DFT results

| Formula | Symmetry | Case | Theory | Remark | Result |
|---|---|---|---|---|---|
| gallium dangling bond back-bonded to three arsenic atoms near the interface of Al2O3 with the (110) surface of In0.5Ga0.5As | - | 1.2 Å into the In0.5Ga0.5As from interface 1, the upper (110) face of In0.5Ga0.5As against Al2O3, total charge 0, reaction: Ga-H + H2O → Ga-OH + H2 | HSE06 | one path at one site in one model; not checked against measurements | energy of the initial state relative to the neutral passivated site alone and H2O in the gas -0.32 eV; energy of the transition state relative to the neutral passivated site alone and H2O in the gas 0.56 eV |
| a-HfO2 with OH at 6.7 per nm², then fluorine-substituted (F for OH, 5.0 per nm²) | - | recoil ejection of HfF from the surface, outward normal recoil on the HfF moiety as a whole, bridging ligands shared with neighbours included, surface coordination 5 Hf-O/1 F-Hf, Hf 4.36 Å down from the highest atom, 1.19 nm² surface cell, 0 K | r2SCAN+rVV10 on r2SCAN geometries | not checked against measurements; a learned potential made the glass | frozen-atom removal energy (to take neutral HfF far away with every atom frozen) 20.34 eV |
| hydroxylated m-ZrO2(-111) at a bridging OH coverage of 4.5 nm⁻² | - | O atom (bonded to C, and to Zr of the surface) of intact adsorbed CoCp(CO)2, surface coverage 0.75 nm⁻² | r2SCAN ΔSCF on r2SCAN+rVV10 geometries | its lab check passed, but had no case like this; less sure, as electrons probably drifted into a level that the hole pulls down | core-level O 1s binding energy (from the vacuum level of the adsorbate-free surface, calibrated to one measured line) 538.67 eV; core-level O 1s binding-energy shift (relative to the substrate's own line) 4.01 eV; final-state (screening) part of the O 1s shift (relative to the substrate's own line) 0.87 eV |
| germanium-I | - | As_Ge–S_Ge center, expt. lattice, Q = +1 | r2SCAN | such values missed their lab check; one k-point can split like atoms by about 0.3 eV | initial-state Ge 2p binding-energy shift from the perfect crystal (mean over 3 atoms 2.9 Å from the defect's centre) 0.81 eV; initial-state Ge 2p binding-energy shift from the perfect crystal (mean over 3 atoms 3.4 Å from the defect's centre) 0.27 eV; initial-state Ge 2p binding-energy shift from the perfect crystal (mean over 5 atoms 4.0 Å from the defect's centre) 0.31 eV; initial-state Ge 2p binding-energy shift from the perfect crystal (mean over 5 atoms 4.3 Å from the defect's centre) 0.20 eV; initial-state Ge 2p binding-energy shift from the perfect crystal (mean over 3 atoms 4.8 Å from the defect's centre) 0.15 eV |
| low quartz SiO2(10-10) with 7.6 vicinal silanols per square nanometre | - | etch step (*O)3SiF + HF(g) → (*O)2SiF2 + *OH (HF breaking the Si-O back bond), simulation cell of 1.31 nm² | r2SCAN+rVV10 | - | highest occupied level of the slab (before the step, relative to vacuum) -8.35 eV; lowest unoccupied level of the slab (before the step, relative to vacuum) -2.05 eV; change in the cell's outward dipole (at the transition state, from the surface before the step) -0.14 e Å |
| hexagonal titanium diboride (TiB2) | P6/mmm | beryllium diffusing interstitially | RPBE on r2SCAN geometries | not checked against measurements | migration barrier (within the (001) plane) 0.51 eV; migration barrier (in all three dimensions) 1.26 eV; energy of the true interstitial above the lowest form, where it takes a host atom's site 0.23 eV; migration barrier as a true interstitial, never resting on a host atom's site 0.29 eV |
| clean Cu2O(111) | - | O atom (bonded to C, and to Cu of the surface; accepting an H bond from O) of intact adsorbed acetylacetone (enol), surface coverage 0.81 nm⁻² | r2SCAN ΔSCF on r2SCAN+rVV10 geometries | not checked against measurements; another termination may be more stable; the surface is metastable, as it has a lower form; includes a rearrangement of the slab | initial-state part of the O 1s shift (relative to O bonded to C in gaseous Hacac) 2.12 eV |
| AlH(CH3)Cl(ads) → Al(CH3)Cl(ads) + H(ads) on Al-terminated Ni2Al3(10-11) | - | - | harmonic transition-state theory on r2SCAN+rVV10//rev-vdW-DF2 | the same calculation in rev-vdW-DF2 missed its lab check on barriers | log10 of the forward rate constant in s⁻¹ (200 °C) 7.6; log10 of the forward rate constant in s⁻¹ (300 °C) 8.6; log10 of the forward rate constant in s⁻¹ (400 °C) 9.3; log10 of the backward rate constant in s⁻¹ (300 °C, per site at unit coverages) 10.3; log10 of the reaction probability per collision from the gas (300 °C) 0.0 |
| F-terminated Si(100)-(2×1), one F per dimer atom | - | etch step (*Si)2(*SiF)SiF + F(g) → (*Si)(*SiF)SiF2 + *Si• (F• breaking the Si-Si back bond; biaxially strained by -2%), surface area of 1.14 nm² per cell | r2SCAN+rVV10 | its electronic state is in doubt | length of the new Si-F bond in the product 1.63 Å |
| amorphous indium-gallium oxide (1:2 In:Ga) | - | O atom (neighbours Ga at 1.83 Å (which has 4 O), Ga at 1.85 Å (4 O), In at 2.53 Å (6 O); 2.79 Å from the defect) at an O vacancy (charge +2; the missing O was bonded to 1 In and 3 Ga; nearest metals Ga at 1.8 Å, Ga at 2.3 Å, In at 2.8 Å, Ga at 3.2 Å and Ga at 3.5 Å) | LAK with a full core hole on r2SCAN geometries | such values missed their lab check; a learned potential made the glass | shift of the onset of the O K-edge absorption (relative to the same atom without the defect) -0.26 eV; shift of the centroid of the O K-edge absorption (relative to the same atom without the defect) -0.06 eV |
| P6_3mc ZnO with a substitutional Sc_Zn concentration of 5.9×10²⁰ cm⁻³ (1.39% of Zn sites) | - | periodic neutral impurities, r2SCAN lattice of the undoped host, spin-orbit coupling neglected | LAK on r2SCAN geometries | not checked against measurements | shift on doping of the lowest level into which the valence band edge splits -0.273 eV; spectral weight of the lowest level into which the valence band edge splits 11 %; shift on doping of the second-lowest level into which the valence band edge splits 0.012 eV; spectral weight of the second-lowest level into which the valence band edge splits 84 % |
| TS for the homogeneous vapor-phase exchange of ligands that converts NbH3Cl2 and SiH4 into NbH4Cl and SiH3Cl | - | on the singlet surface | ωB97X-D3(BJ) | - | Si-Cl distance (forming bond) 2.39 Å; Si-Cl Mayer bond order (forming bond) 0.61 |